Calculated properties

Q: What does r2SCAN give for AlAs₂Ga₃Sb₂ [Pm, No. 6]?
A: The a-axis lattice constant is 7.231 Å, the cell parameter along the b axis is 4.177 Å and the cell length c is 7.243 Å.

Task: estimate the rVV10 result for the point defect Sr_Ca in BCaNPd [P4/nmm, No. 129] (site fraction 1/16) (remark: doubtful: it includes the strain energy of another functional's geometry).
Answer: substitutional energy 0.3 eV

Q: What does PET-OMat-S (machine-learned potential) give for CIn₂La₆N [Fm3̄m, No. 225]?
A: The compression modulus is 59 GPa.

Task: estimate the r²SCAN-L result for AgAu₆In₂Sb [Cm, No. 8].
Answer: DOS near EF (about ±0.4 eV) 0.297 states/eV per atom

Task: estimate the PBEsol result for Gd₂Ge₂O₇ [C2/m, No. 12].
Answer: magnetic moment per atom 1.3 μB per atom

Task: estimate the PBEsol result for As₃CsRb [Fmmm, No. 69].
Answer: cell volume per atom 37 Å³ per atom

Task: estimate the HLE16 result for alpha-quartz GeO₂.
Answer: calculated widest band gap in the vicinity of the Fermi level 4.448 eV and calculated energy gap between occupied and unoccupied states 4.448 eV
In the lab, it shows a band gap of 6.6 eV (hexagonal, quartz type).

Q: What does r2SCAN give for CaMgY2Au4 [R-3m]?
A: The a-axis lattice constant is 4.974 Å and the cell length c is 24.34 Å.